DFT results

| compound | symmetry | method | CdSnO₃–MgSnO₃ mixing energy (R3̄ endmembers as reference) [meV/atom] |
|---|---|---|---|
| MgCdSn₂O₆ | #146 | CAM-B3LYP | 11.86 |